Computed values

r2SCAN+rVV10 with HSE06 band edges gives Mo0.5W0.5Te2 on HfSeS (remark: this method failed a lab check: barrier for holes) a hole barrier from the lower sheet into the upper of -1.141 eV.

r2SCAN+rVV10 with HSE06 band edges gives a film of Y2GeO5(110) (C2/c) on Rb2P3(111) (Fmmm) a valence offset (film less substrate) of -3.22 eV and a conduction offset (film less substrate) of 1.29 eV.